Formula  Symmetry  System  observed  Method  Remark  Result
TaWSi$_2$C$_4$  P3m1  -  -  MACE-MPA-0 (machine-learned potential)  -  formation energy per atom 0.01 eV atom⁻¹
IrRhPt$_{10}$  I4/mmm  at 4.5 GPa  -  optB86b-vdW  -  density of electronic states g(E) within roughly 0.4 eV on either side of the Fermi level 1.482 states/eV per atom
yttrium diboride  C2/m  cell parameters taken from YC$_2$  unstrained YB2 (phase not stated): band gap = 0 eV (metallic, no gap)  HSE06 hybrid DFT  -  computed band gap 0.00 eV
La2IrPd  Amm2  -  -  HSE06 hybrid DFT  -  density of electronic states g(E) within roughly 0.2 eV on either side of the Fermi level 0.504 states/eV per atom; Fermi velocity averaged over the Fermi surface 5.535 10⁵ m/s
ZnYScAl  F-43m  -  -  SevenNet-0 (machine-learned potential)  -  formation energy per atom -0.42 eV atom⁻¹
Sn$_6$SiC  P3m1  (0001) in-plane biaxial strain of +0.75%  -  BEEF-vdW  -  computed band gap 0.00 eV
Sr$_2$AuP  R-3m  -  -  HSE06 hybrid DFT  doubtful  directional harmonic mean hole mass ⟨1/m$_h$*⟩⁻¹ 0.725 m_e
cobalt distannide  I4/mcm  uniaxially strained by +2.4% along [100]  -  TM  -  density of electronic states g(E) within roughly 0.2 eV on either side of the Fermi level 0.448 states/eV per atom; E$_{strain}$ 5.981 meV atom⁻¹; tension-positive uniaxial stress 4.879 GPa